Calculated properties

rVV10 predicts that a chlorine dopant on a selenium site (site 1 of 4) in 4Ha-TaSe2 (1 in 24) has a substitutional energy of -0.94 eV.

AM05 predicts that neutral interstitial lead in Pb3SSe2 [P-1] (24-atom cell, from the pure elements) (remark: doubtful: it includes the strain energy of another functional's geometry) has a ΔE_f of 2.22 eV.

DFT (PBEsol) predicts that a neutral As vacancy in Ba2MnZn2As2O2 [I4/mmm] (36-atom cell) (remark: doubtful) has a spin polarisation in the vicinity of the Fermi level of -28.85 %.

hybrid DFT (HSE06) gives a neutral mercury-on-cadmium antisite in Cd2HgS2Se [I-4m2] (30-atom cell) a theoretical maximum bandgap in the neighbourhood of the Fermi energy of 1.163 eV and a theoretical E_LUMO − E_HOMO of 1.163 eV.